DFT results

rev-vdW-DF2 gives monolayer GaSe-type InTe on a polar α-In2Se3-type Ga2Se3 monolayer (√3×√3 on 2×2 cells, rotated by 30°, the polar layer strained to fit, the polar layer's dipole towards GaSe-type InTe, which lies on its fourfold side) (remark: not checked against measurements) a conduction band offset (GaSe-type InTe's edge minus the polar layer's) of -0.304 eV and a conduction band edge of GaSe-type InTe relative to the vacuum below the polar layer of -5.382 eV.